{"compound": "cubic double perovskite TaAlSr₂O₆", "system": "Rh_Ta defect, 1 in every 4 substituted", "method": "WC", "remark": "doubtful: it includes the strain energy of another functional's geometry", "substitutional energy [eV]": 9.33}
{"compound": "CrMo", "space_group": "Pm3̄m, #221", "system": "(110) facet, 10.5 Å thick film", "method": "HSE12s", "density of states within about 0.2 eV of the Fermi energy [states/eV per atom]": 0.562}
{"compound": "Zn₇S₅Te₂", "space_group": "Cm, #8", "system": "neutral Zn_Te defect (site 1 of 2), vs. pure elements, 28 atoms/cell", "method": "r2SCAN+D4", "defect formation energy [eV]": 3.67}
{"compound": "Al₂Ga₃N₂P₃", "space_group": "I4̄m2, #119", "system": "neutral Liᵢ defect, vs. pure elements, 50 atoms/cell", "method": "optB86b-vdW", "remark": "doubtful: it includes the strain energy of another functional's geometry", "defect formation energy [eV]": -0.43}
{"compound": "tetragonal Fe₂BaAs₂", "space_group": "I4/mmm, #139", "method": "SCAN", "density of states within about 0.4 eV of the Fermi energy [states/eV per atom]": 0.751}
{"compound": "Ag₇Pd₂", "space_group": "P3̄1m, #162", "method": "r2SCAN+SOC", "remark": "doubtful: it includes the strain energy of another functional's geometry", "formation energy per atom [eV atom⁻¹]": -0.05}
{"compound": "Ga3Al4P6As", "space_group": "R3m", "method": "DFT (r2SCAN)", "length of lattice vector a [Å]": 3.888, "cell parameter along the c axis [Å]": 66.63}
{"compound": "In₂PdSc", "system": "(001)-oriented slab, about 11 Å thick, orientation given in the ordered crystal's axes, with magnesium in place of the outermost indium", "method": "optB88-vdW", "work function Φ [eV]": 2.90}
{"compound": "L12 Al₃Ti", "system": "Ru_Ti defect, 25% Ru-doped", "method": "PBEsol+DMFT", "largest long-lived d-shell local moment in the paramagnetic state [μ_B]": 0.218, "largest instantaneous d-shell moment m_inst [μ_B]": 1.674}
{"compound": "AgPt₅Mg₆", "system": "(001)-oriented slab, ~14 Å thick ({101} of the parent tetragonal lattice)", "method": "HISS", "calculated band gap E_g [eV]": 0.00}
{"compound": "Hf3MnPd2", "space_group": "P4mm", "method": "DFT (r2SCAN)", "atomic volume [A^3/atom]": 18.1}
{"compound": "Co₂ErGe₂", "space_group": "I4/mmm, #139", "system": "(100) facet, 7.8 Å thick film", "method": "DFT-PBEsol", "mean nearest-neighbour distance [Å]": 2.412, "slab thickness d between the centres of the outermost atoms [Å]": 6.226, "smallest interatomic separation [Å]": 2.261}
{"compound": "ZnAg₂Ca₃", "space_group": "P4/mmm, #123", "system": "(101) facet, 3.4 Å thick film", "method": "DFT (LDA)", "remark": "doubtful", "density of states within about 0.2 eV of the Fermi energy [states/eV per atom]": 0.860}
{"compound": "WMnBaO₆", "space_group": "P312, #149", "system": "(112̄0) facet, 10.2 Å thick film", "method": "PBEsol+DMFT", "largest long-lived d-shell local moment in the paramagnetic state [μ_B]": 2.944, "largest instantaneous d-shell moment m_inst [μ_B]": 3.136}
{"compound": "Al₃NiFe₄", "space_group": "Cmmm, #65", "method": "hybrid DFT (HSE06)", "remark": "doubtful: it includes the strain energy of another functional's geometry", "formation energy per atom [eV atom⁻¹]": 0.09}
{"compound": "MoWTa₂O₁₁", "space_group": "R3m, #160", "method": "DFT (LDA)", "remark": "doubtful", "directionally averaged hole effective mass (harmonic mean) [m_0]": 2.207}
{"compound": "CuAu₃", "space_group": "I4/mmm, #139", "system": "(100) facet, 7.9 Å thick film", "method": "hybrid DFT (HSE06)", "work function Φ [eV]": 4.69}
{"compound": "CuAuSrGe₂", "space_group": "I4̄m2, #119", "method": "DFT-PBEsol", "bulk modulus K [GPa]": 81}
{"compound": "D0c AlPt₃", "system": "Pd_Al defect, 25% Pd-doped", "method": "DFT (r2SCAN)", "length of lattice vector a [Å]": 5.510, "cell parameter along the c axis [Å]": 7.823, "⟨d⟩ from the doped site to its 12 NNs [Å]": 2.780, "change in average atomic volume [%]": 0.638}
{"compound": "MgHfPt2Bi2", "space_group": "Fdd2", "system": "neutral Mg-on-Pt antisite, 24-atom cell, from the pure elements", "method": "hybrid DFT (HSE06)", "remark": "doubtful: it includes the strain energy of another functional's geometry", "defect formation energy [eV]": 4.07}
{"compound": "Al₄CoRh₃", "space_group": "P4/mmm, #123", "method": "DFT-PBEsol", "atomic volume [A^3/atom]": 12.7}
{"compound": "RuNi", "space_group": "P3m1", "system": "Cu substituting for Ni (site 3 of 4), 6.25% Cu", "method": "DFT (r2SCAN)", "density of states within about 0.4 eV of the Fermi energy [states/eV per atom]": 1.232}
{"compound": "cubic In₂Ge₂O₇", "system": "Ca_In defect, 1 in every 8 substituted", "method": "mBEEF", "remark": "doubtful: it includes the strain energy of another functional's geometry", "substitutional energy [eV]": -1.97}
{"compound": "ZnTlLiSe₂", "space_group": "P3m1, #156", "method": "hybrid DFT (HSE06)", "calculated largest energy gap near the Fermi level [eV]": 1.445, "calculated electronic gap between occupied and empty levels [eV]": 1.445}